DFT results

Task: estimate the r2SCAN with a full core hole result for an O atom (of a hydroxyl; neighbours Ga at 1.88 Å (which has 4 O), In at 2.17 Å (5 O); H at 0.977 Å; 0.98 Å from the defect) at interstitial H (charge +1; as a hydroxyl; nearest metals Ga at 2.3 Å, Zn at 2.5 Å, In at 2.6 Å, Ga at 2.8 Å and Zn at 3.4 Å) in a-InGaZnO4 at a low density of 5.24 g/cm³ (1 eV broadening, energies calibrated against the measured ZnO peak) (remark: such values missed their lab check; a learned potential made the glass; includes a lasting rearrangement of the glass).
Answer: O K-edge onset energy (σ = 0.25 Mb) 533.68 eV, centre of gravity of the oxygen K-edge X-ray absorption spectrum over 528–548 eV 539.31 eV, oxygen K-edge absorption peak energy (1st of 2 peaks) 536.3 eV and O K-edge XAS peak position (peak 2 of 2) 538.8 eV

Q: What does LAK with a full core hole on r2SCAN geometries give for an O atom (neighbours Zn at 1.96 Å (which has 4 O), In at 2.02 Å (5 O), In at 2.12 Å (6 O)) in non-crystalline In–Ga–Zn oxide with [In]:[Ga]:[Zn] = 4:1:1 (defect-free, melt-quenched sample 2, broadened by 1 eV, energy scale aligned to the experimental peak of ZnO) (remark: such values missed their lab check; a learned potential made the glass)?
A: The O K-edge onset energy (σ = 0.25 Mb) is 531.18 eV, the centre of gravity of the oxygen K-edge X-ray absorption spectrum over 528–548 eV is 538.35 eV, the oxygen K-edge absorption peak energy (1st of 3 peaks) is 532.8 eV, the O K-edge XAS peak position (peak 2 of 3) is 538.7 eV and the O K-edge absorption peak energy (3rd of 3 peaks) is 541.0 eV.

Q: What does r2SCAN with half a core hole give for the mean spectrum of 32 random O atoms in non-crystalline In–Ga–Zn oxide with [In]:[Ga]:[Zn] = 4:2:3 (defect-free, 1 eV broadening, energy axis calibrated against the measured ZnO peak) (remark: such values missed their lab check; a learned potential made the glass)?
A: The O K-edge onset energy (σ = 0.25 Mb) is 531.64 eV, the centre of gravity of the oxygen K-edge X-ray absorption spectrum over 528–548 eV is 538.77 eV and the O K-edge XAS peak position (only peak) is 538.2 eV.

Task: estimate the r2SCAN with a full core hole result for an O atom (of a hydroxyl; neighbours In at 2.13 Å (which has 6 O), In at 2.16 Å (5 O), Ga at 2.28 Å (6 O); H at 0.985 Å; 0.99 Å from the defect) at interstitial H (charge +1; as a hydroxyl; nearest metals In at 2.6 Å, Ga at 2.8 Å, In at 2.8 Å, Ga at 3.0 Å and Ga at 3.0 Å) in amorphous In-Ga oxide (In:Ga = 1:1) (1 eV broadening, energy scale calibrated to ZnO's measured peak) (remark: such values missed their lab check; a learned potential made the glass).
Answer: O K-edge onset energy (σ = 0.25 Mb) 533.45 eV, centre of gravity of the oxygen K-edge X-ray absorption spectrum over 528–548 eV 539.69 eV, oxygen K-edge absorption peak energy (1st of 4 peaks) 534.7 eV, O K-edge XAS peak position (peak 2 of 4) 537.4 eV, O K-edge absorption peak energy (3rd of 4 peaks) 540.0 eV and E_peak (O K-edge XAS, peak 4 of 4) 544.4 eV

Q: What does LAK with a full core hole on r2SCAN geometries give for an O atom (neighbours In at 2.18 Å (which has 5 O), In at 2.26 Å (6 O), In at 2.27 Å (5 O), In at 2.31 Å (6 O)) in amorphous In-Ga-O with In:Ga = 3:1 (defect-free, melt-quenched sample 2, broadened by 1 eV, energy scale aligned to the experimental peak of ZnO) (remark: such values missed their lab check; a learned potential made the glass)?
A: The O K-edge onset energy (σ = 0.25 Mb) is 531.08 eV, the centre of gravity of the oxygen K-edge X-ray absorption spectrum over 528–548 eV is 538.14 eV, the oxygen K-edge absorption peak energy (1st of 4 peaks) is 532.7 eV, the O K-edge XAS peak position (peak 2 of 4) is 536.7 eV, the O K-edge absorption peak energy (3rd of 4 peaks) is 544.3 eV and the E_peak (O K-edge XAS, peak 4 of 4) is 547.0 eV.

Q: What does LAK with a full core hole on r2SCAN geometries give for an O atom (neighbours Ga at 1.86 Å (which has 5 O), Ga at 1.90 Å (5 O), Ga at 1.92 Å (5 O)) in Ga2O3 in the amorphous phase (defect-free, melt-quenched sample 1, broadened by 1 eV, energy scale aligned to the experimental peak of ZnO) (remark: such values missed their lab check; a learned potential made the glass)?
A: The O K-edge onset energy (σ = 0.25 Mb) is 532.82 eV, the centre of gravity of the oxygen K-edge X-ray absorption spectrum over 528–548 eV is 539.12 eV, the oxygen K-edge absorption peak energy (1st of 2 peaks) is 534.9 eV and the O K-edge XAS peak position (peak 2 of 2) is 539.7 eV.

Task: estimate the LAK with a full core hole on r2SCAN geometries result for an O atom (neighbours Ga at 1.89 Å (which has 3 O), Zn at 1.98 Å (4 O), Zn at 2.06 Å (5 O), Zn at 2.08 Å (5 O); 2.72 Å from the defect) at an O vacancy (charge 0; the missing O was bonded to 3 Ga; nearest metals Ga at 1.4 Å, Ga at 1.6 Å, Ga at 3.3 Å, Zn at 3.3 Å and Zn at 3.3 Å) in non-crystalline In–Ga–Zn oxide with [In]:[Ga]:[Zn] = 1:3:2 (1 eV broadening, energies calibrated against the measured ZnO peak) (remark: such values missed their lab check; a learned potential made the glass).
Answer: O K-edge onset energy (σ = 0.25 Mb) 531.64 eV, centre of gravity of the oxygen K-edge X-ray absorption spectrum over 528–548 eV 538.73 eV, oxygen K-edge absorption peak energy (1st of 4 peaks) 534.6 eV, O K-edge XAS peak position (peak 2 of 4) 536.4 eV, O K-edge absorption peak energy (3rd of 4 peaks) 538.8 eV and E_peak (O K-edge XAS, peak 4 of 4) 543.3 eV

Task: estimate the LAK with a full core hole on r2SCAN geometries result for an O atom (neighbours In at 2.08 Å (which has 5 O), In at 2.17 Å (5 O), In at 2.31 Å (6 O), In at 2.42 Å (6 O); 2.47 Å from the defect) at an O vacancy (charge +2; the missing O was bonded to 4 In; nearest metals In at 2.3 Å, In at 2.4 Å, In at 2.4 Å, In at 2.8 Å and In at 3.4 Å) in non-crystalline In–Ga–Zn oxide with [In]:[Ga]:[Zn] = 10:1:1 (1 eV broadening, energies calibrated against the measured ZnO peak) (remark: such values missed their lab check; a learned potential made the glass).
Answer: O K-edge onset energy (σ = 0.25 Mb) 530.50 eV, centre of gravity of the oxygen K-edge X-ray absorption spectrum over 528–548 eV 538.38 eV, oxygen K-edge absorption peak energy (1st of 4 peaks) 533.7 eV, O K-edge XAS peak position (peak 2 of 4) 538.5 eV, O K-edge absorption peak energy (3rd of 4 peaks) 541.8 eV and E_peak (O K-edge XAS, peak 4 of 4) 546.9 eV